First-principles data

2H-WS2 [P63/mmc], interstitial C | r2SCAN+rVV10 with HSE06 band edges (remark: a lower state may be missing) | transition level above valence band (0/-1) 0.64 eV | transition level below conduction band (0/-1) 0.94 eV | transition level above valence band (-1/-2) 1.17 eV | transition level below conduction band (-1/-2) 0.41 eV
monoclinic HfO₂ [P2₁/c, monoclinic], hafnium-site vacancy, spin state with total moment 1 μB for defect charge -1 and 0 μB for defect charge -2, metastable form of the defect at charge -2 | DD-r2SCAN (remark: one charge is never the lowest (negative U)) | transition level above valence band (-1/-2) 2.88 eV | transition level below conduction band (-1/-2) 3.70 eV